Simulation summary

With r2SCAN, we obtain for Tb2Au2Sn (P4/mbm) a volume of 23.5 Å³/atom.
Calculations on SmScGe (I4/mmm) with r2SCAN yield a volume of 24.1 Å³/atom.